Simulation summary

When SrSnH6 in R-3m (temperature: 600, doping: 21) is calculated with a constant relaxation time in r2SCAN with spin-orbit coupling, the p-type Seebeck coefficient S (CRTA, p = 10²¹ cm⁻³, T = 600 K) is 185 μV/K.
We ran Boltzmann transport at a constant relaxation time (r2SCAN's bands fitted to HSE06's, with spin-orbit coupling) on MgLi2H4 in No. 65 (temperature: 600, bands: hse06, doping: 21) and found that its p-type Seebeck coefficient S (CRTA, p = 10²¹ cm⁻³, T = 600 K) is 202 μV/K, its hole transport effective mass at 600 K and a carrier density of 10²¹ cm⁻³ is 1.35 m_0, its hole complexity factor at 600 K and p = 10²¹ cm⁻³ is 6.9, its p-type PF_max (600 K, τ = 10 fs) is 85.5 μW/(cm K²), its p-type PF_max (best axis, 600 K, τ = 10 fs) is 105.9 μW/(cm K²) and its best-to-worst-axis S²σ ratio at 600 K, at the hole concentration that maximizes the best-axis S²σ is 1.5.